First-principles data

Calculations on Au on Si's site next to N on Si's site in diamond cubic Si (Fd-3m) (charge 0, spin 1, about C3v symmetry) with DD-PBE0 on HSE06 geometries (remark: the ground state is unsure) yield a net spin on all the Au atoms of 0.37 electrons, a net spin on all the N atoms of 0.01 electrons and a net spin on all the Si atoms of 1.61 electrons.
Calculations on an Au_{i} center in beta-trisilicon tetranitride (-2 charge state, S = 1/2, symmetry close to Cs) with r2SCAN on HSE06 geometries (remark: this charge is never the stable one) yield a net spin on all the Au atoms of 0.08 electrons, a net spin on all the N atoms of 0.37 electrons and a net spin on all the Si atoms of 0.55 electrons.
With HSE06 hybrid DFT, we obtain for an Au_{i} center in baddeleyite-type hafnium dioxide (q = +2, S = 1/2, approximately C_i symmetry) (remark: this charge is never the stable one) a net spin on all the Au atoms of 0.45 electrons, a net spin on all the Hf atoms of -0.02 electrons and a net spin on all the O atoms of 0.57 electrons.